- IrCuB [#43]: DFT (r2SCAN) bulk modulus 202 GPa
- ScCoIn2 [#63], no spin: DFT (r2SCAN) bulk modulus 91 GPa
- KNa3TeO5 [#12]: r2SCAN+rVV10 bulk modulus 54 GPa
- Sc2TiNi2Si3 [#63]: DFT (PBE) bulk modulus 132 GPa
- HgPtS2 [P21/c]: DFT (r2SCAN) bulk modulus 56 GPa
- Li2PdSi [#216]: DFT (r2SCAN) bulk modulus 90 GPa
- Bi2HgTe3 [#166]: r2SCAN+rVV10 bulk modulus 22 GPa
- TmNiSi2 [#63]: DFT (PBE) bulk modulus 128 GPa
- TaON [Pnma]: DFT (r2SCAN) bulk modulus 316 GPa
- ZrPd2Zn [#225]: DFT (r2SCAN) bulk modulus 156 GPa
- TlAuI2 [#140]: r2SCAN+rVV10 bulk modulus 18 GPa
- Hf3Ge2B4 [#164]: DFT (PBE) bulk modulus 159 GPa
- EuZn2P2 [P-3m1]: DFT (r2SCAN) bulk modulus 72 GPa
- VMn2As [Fm-3m]: DFT (PBE) bulk modulus 238 GPa
- PrFe3CoSi4 [I4/mmm]: DFT (r2SCAN) bulk modulus 168 GPa
- GdIrIn [#189]: DFT (r2SCAN) bulk modulus 116 GPa
- ScNi4Sn [#216]: DFT (r2SCAN) bulk modulus 167 GPa
- Cr3VO6 [R3]: r2SCAN+U bulk modulus 231 GPa
- hexagonal niobium diboride: DFT (PBE) bulk modulus 288 GPa
- La2Ni3Si5 [#72]: DFT (r2SCAN) bulk modulus 127 GPa
- KGdPt4 [#216]: DFT (r2SCAN) bulk modulus 147 GPa
- W2Ni2BeB [#31]: DFT (r2SCAN) bulk modulus 294 GPa
- Ni2As [#36]: DFT (r2SCAN) bulk modulus 168 GPa
- LiNbTeO6 [R3]: DFT (r2SCAN) bulk modulus 119 GPa